Calculated properties

When Ag3Bi2SbSe6 (P-3m1) (+3.6% shear strain between [1-100] and [0001]) is calculated with HSE06, the calculated band gap is 0.41 eV.
When CuCdO2 (P2_1/m, #11) is calculated with PBE+D3(BJ), the volume is 12.8 Å³ per atom.